compound & space group & case & theory & remark & result \\
\hline
LaCuF6 & R-3 & - & r2SCAN & - & largest spin moment on one atom 1.175 μB \\
CrMoN2 & P4/mmm & - & HSE06 & doubtful & largest spin moment on one atom 2.736 μB \\
Mg3MnO4 & Pmmm & -0.8% biaxial strain in the (010) plane & PBEsol & - & largest spin moment on one atom 4.311 μB; magnetocrystalline anisotropy (positive for an easy axis) 0.001 meV/atom; magnetocrystalline anisotropy per volume (positive for an easy axis) 0.020 MJ/m³; orbital moment of the most magnetic element -0.001 μB; energy relative to the unstrained cell 1.281 meV/atom; mean in-plane stress, positive in tension -2.467 GPa \\
K2CuC2O6 & Fdd2 & - & r2SCAN+D3(BJ) & - & largest spin moment on one atom 0.668 μB \\
NaCo4F13 & I-4 & - & r2SCAN & - & largest spin moment on one atom 3.150 μB \\
Sr2CaRuO6 & I4/m & -1.6% biaxial strain in the (001) plane & HSE06 & - & largest spin moment on one atom 1.176 μB; energy relative to the unstrained cell 5.042 meV/atom; mean in-plane stress, positive in tension -3.831 GPa \\
Hf2VS6 & R-3 & at 2 GPa & AM05+SOC & - & largest spin moment on one atom 1.012 μB; largest orbital moment on one atom, in size 0.011 μB \\
CoNiZnO4 & Imma & at 5 GPa & HSE06 & - & largest spin moment on one atom 0.874 μB \\
Cr4MoN3 & P6_3/mmc & - & HSE06 & - & largest spin moment on one atom 2.831 μB \\
Mg2V3O8 & C2/m & +1.5% biaxial strain in the (001) plane & HSE06 & - & largest spin moment on one atom 0.985 μB; energy relative to the unstrained cell 2.991 meV/atom; mean in-plane stress, positive in tension 3.304 GPa \\
MnIn2S2Se2 & C2 & spins parallel & LDA & - & largest spin moment on one atom 4.346 μB \\
MnVSe3 & P2_1/m & - & HISS & - & largest spin moment on one atom 4.097 μB \\
CaMnSb2 & P4/nmm & - & LDA & - & largest spin moment on one atom 3.479 μB \\
Ca2MnBiO6 & C2/m & -1.6% uniaxial strain along [010] & HSE06 & - & largest spin moment on one atom 3.159 μB \\
osmium tetrachloride & Cmmm & - & HSE06+D3 & - & largest spin moment on one atom 1.477 μB \\
FrCrF6 & R-3m & spins alternating (10-11) planes & HSE06 & - & largest spin moment on one atom 1.019 μB \\